Computed values

RPBE//rev-vdW-DF2 run on CH₃CH₂OH* → CH₃CH₂O* + H* step on ruthenium(0001) carrying 1.9 preadsorbed 1,3-cyclohexadiene (chd) molecules per nm², 1.59 nm² cell, chd: 1,3-cyclohexadiene (remark: any barrier to entering the layer is left out) finished: transition-state level on the energy profile, with the gas-phase reactant as zero = 0.92 eV
r2SCAN+rVV10//rev-vdW-DF2 run on reaction Mo(PhMe)2* → Mo(cyclo[C(CH2)CHCHCHCHCH])(PhMe)* + H* on Mo(110) precovered with 1.1 PhMe per nm², supercell area of 1.75 nm² (remark: the same calculation in rev-vdW-DF2 missed its lab check on clean surfaces' barriers; the barrier may be far too high, as the path may not begin at the reactant's lowest pose; any barrier to entering the layer is left out) finished: transition-state level on the energy profile, with the gas-phase reactant as zero = -1.52 eV